Calculated properties

Within HSE06, tetragonal Cu1 La1 O1 Se1 (No. 129) is found to have an electronic dielectric constant of 6.46, a n of 2.54, a birefringence Δn of 0.177, a below-gap reflectance of 0.190 and an electronic polarizability αe of 11.2 Å³ per formula unit.
Within HSE06, orthorhombic Ba2 Ho1 In1 Se5 (No. 36) is found to have an electronic dielectric constant of 5.92, a n of 2.43, a birefringence Δn of 0.086, a below-gap reflectance of 0.174 and an electronic polarizability αe of 39.4 Å³ per formula unit.
BaReH9 (Cmcm) was studied in HSE06, where its electronic dielectric constant equals 3.52, its n equals 1.87, its birefringence Δn equals 0.040, its below-gap reflectance equals 0.093 and its electronic polarizability αe equals 12.3 Å³ per formula unit.
Within HSE06, rhombohedral Ag6 Ca1 F8 (No. 148) is found to have an electronic dielectric constant of 3.11, a n of 1.76, a birefringence Δn of 0.003, a below-gap reflectance of 0.076 and an electronic polarizability αe of 21.5 Å³ per formula unit.
Within HSE06, Ba2Fe2OS2F2 (I4/mmm) is found to have an electronic dielectric constant of 4.38, a n of 2.09, a birefringence Δn of 0.207, a below-gap reflectance of 0.125 and an electronic polarizability αe of 20.5 Å³ per formula unit.
Within HSE06, orthorhombic Cu2 Lu2 O5 (No. 33) is found to have an electronic dielectric constant of 4.06, a n of 2.01, a birefringence Δn of 0.105, a below-gap reflectance of 0.113 and an electronic polarizability αe of 13.5 Å³ per formula unit.
Within r2SCAN and r2SCAN+rVV10, monoclinic Ca1 Te4 Y2 (No. 10) is found to have an electronic dielectric constant of 7.30, an ionic dielectric constant ε_ion of 7.11, a n of 2.70, a birefringence Δn of 0.284, a below-gap reflectance of 0.211 and an electronic polarizability αe of 38.7 Å³ per formula unit.
Within r2SCAN, tetragonal Ag2 Ba2 F2 S1 Te1 (No. 99) is found to have an electronic dielectric constant of 5.18, an ionic dielectric constant ε_ion of 9.83, a n of 2.28, a birefringence Δn of 0.276, a below-gap reflectance of 0.152 and an electronic polarizability αe of 25.7 Å³ per formula unit.
Within HSE06, ZnMnTe2 (P-4m2) is found to have an electronic dielectric constant of 6.71, a n of 2.59, a birefringence Δn of 0.023, a below-gap reflectance of 0.196 and an electronic polarizability αe of 18.4 Å³ per formula unit.
alpha-Bi₂Ti₄O₁₁ was studied in HSE06, where its electronic dielectric constant equals 5.49, its n equals 2.34, its birefringence Δn equals 0.115, its below-gap reflectance equals 0.161 and its electronic polarizability αe equals 29.9 Å³ per formula unit.
Within r2SCAN and r2SCAN+rVV10, monoclinic Ge1 Mg1 O3 (No. 11) is found to have an electronic dielectric constant of 2.96, an ionic dielectric constant ε_ion of 3.77, a n of 1.72, a birefringence Δn of 0.086, a below-gap reflectance of 0.070 and an electronic polarizability αe of 5.59 Å³ per formula unit. In experiments on Ge1 Mg1 O3 (phase not stated), the refractive index is 1.755 (at 589 nm, middle principal value).
Mg2GaVO6 (R3) was studied in r2SCAN, where its electronic dielectric constant equals 4.75, its ionic dielectric constant ε_ion equals 15.1, its n equals 2.18, its birefringence Δn equals 0.072, its below-gap reflectance equals 0.138 and its electronic polarizability αe equals 13.2 Å³ per formula unit.
Within r2SCAN+U and HSE06, tetragonal F6 Mn4 O1 (No. 137) is found to have an electronic dielectric constant of 2.65, an ionic dielectric constant ε_ion of 8.83, a n of 1.63, a birefringence Δn of 0.013, a below-gap reflectance of 0.057 and an electronic polarizability αe of 11.2 Å³ per formula unit.
monoclinic Li3 Ni2 O6 Sb1 (No. 12) was studied in HSE06, where its electronic dielectric constant equals 3.63, its n equals 1.91, its birefringence Δn equals 0.191, its below-gap reflectance equals 0.097 and its electronic polarizability αe equals 12.5 Å³ per formula unit.
α-Mg₃Bi₂ (No. 164) was studied in r2SCAN and r2SCAN+rVV10, where its electronic dielectric constant equals 14.9, its ionic dielectric constant ε_ion equals 14.7, its n equals 3.86, its birefringence Δn equals 0.346, its below-gap reflectance equals 0.346 and its electronic polarizability αe equals 27.1 Å³ per formula unit.
tetragonal B1 Ba2 Cl17 Zr6 (No. 87) was studied in r2SCAN and r2SCAN+rVV10, where its electronic dielectric constant equals 4.30, its ionic dielectric constant ε_ion equals 4.50, its n equals 2.07, its birefringence Δn equals 0.060, its below-gap reflectance equals 0.122 and its electronic polarizability αe equals 80.5 Å³ per formula unit.